First-principles data

1. niobium arsenide (Nb5As4) in I4/m, tetragonal, (1 2 0)-oriented surface: GGA-PBEsol surface energy 1.4 J/m2
2. niobium silicide (Nb5Si2) in C2/m, monoclinic: r²SCAN formation energy -0.3 eV/atom
3. intermetallic Fe5Ir7(0 4 1) slab in Cmmm, orthorhombic: r²SCAN work function 4.8 eV
4. sodium chromium telluride (Na2CrTe2) in Pnnm, orthorhombic: r²SCAN density 3.85 g/cm³, cohesive energy 2.80 eV/atom